When trigonal W4Se5Te3 [P3m1] is calculated with rVV10, the volume is 23.2 Å³/atom. When Ta2Pb [I4/mmm] is calculated with SOGGA, the volume is 19.3 Å³/atom. We ran r2SCAN on HfSe [P-6m2] and found that its volume is 19.3 Å³/atom. When monoclinic ScAsSe3 [P21/m] is calculated with PBEsol, the volume is 23.8 Å³/atom. When tetragonal OF2 [I41/amd] (at p = 2 GPa) is calculated with HSE06+D3 (remark: doubtful: two programs disagree under rVV10), the volume is 14.2 Å³/atom. When tetragonal calcium cobalt ruthenium germanide CaCoRuGe2 [I-4m2] is calculated with PET-OMat-S (machine-learned potential), the volume is 17.5 Å³/atom. We ran BEEF-vdW on 1T-SiTe2 [P-3m1] (under uniaxial strain of -2% in the [11-20] direction) and found that its volume is 29.2 Å³/atom. We ran r2SCAN on orthorhombic Fe3Ru3ZrHf2Si3 [Imm2] and found that its volume is 13.7 Å³/atom. We ran r2SCAN on tetragonal silver cadmium aluminum telluride AgCd2AlTe4 [I-42m] (at p = 1.5 GPa) and found that its volume is 31.9 Å³/atom. We ran SOGGA on orthorhombic Hf-Au-Zn compound HfAuZn2 [Immm] and found that its volume is 15.7 Å³/atom. We ran EAM (force field) on Ti4NiAg [Cmmm] (remark: doubtful: it relaxed to a cell whose proportions differ from the given one's by over 8%) and found that its volume is 16.8 Å³/atom. We ran PBEsol on cubic Li-Ti-Rh-Sn compound LiTiRhSn [F-43m] and found that its volume is 15.0 Å³/atom.